Computed values

Cu2BaO3 (Cmmm, #65), under biaxial strain of -1% in the (001) plane by DFT (r2SCAN) -> distance from Ba to its farthest first-shell neighbor 2.791 Å, strain perpendicular to the (001) plane 0.919 %
Ba3Ge4 (Cmmm, #65) by DFT (r2SCAN) -> distance from Ba to its farthest first-shell neighbor 3.903 Å
BaMgF4 (Cmcm), +1% uniaxial strain along [010] by hybrid DFT (HSE06) -> distance from Ba to its farthest first-shell neighbor 3.013 Å, ⟨ε_⊥⟩ -0.130 %
ordered Ba0.5Sr0.5O2 (C2/m, #12), at a pressure of 8 GPa by DFT (PBEsol) -> distance from Ba to its farthest first-shell neighbor 2.633 Å, relative change in volume ΔV/V_0 -10.47 %
In2Ba3As2P2 (Cm, #8), under biaxial strain of +1.5% in the (001) plane by hybrid DFT (HSE06) -> distance from Ba to its farthest first-shell neighbor 3.840 Å
Ba2Bi2O5 (P21/c), +1.5% uniaxial strain along [010] by DFT (r2SCAN) -> distance from Ba to its farthest first-shell neighbor 3.147 Å, ⟨ε_⊥⟩ -0.745 %
Sc2Ba2O5 (Pbam, #55), at a pressure of 2 GPa by hybrid DFT (HSE06) -> distance from Ba to its farthest first-shell neighbor 2.944 Å, relative change in volume ΔV/V_0 -1.777 %
Ba4NiAgO8 (Cmmm), +2% uniaxial strain along [100] by DFT (r2SCAN) -> distance from Ba to its farthest first-shell neighbor 2.943 Å, ⟨ε_⊥⟩ -0.512 %